Within HSE06 at r2SCAN's lattice, a complex of a P dopant on a Si site and a Zr monovacancy in ZrSiO₄ (space group #141) (-3 charge state, C_2v configuration) is found to have an interatomic distance d_P–O from the defect P, averaged over 2 adjacent O atoms of 1.498 Å.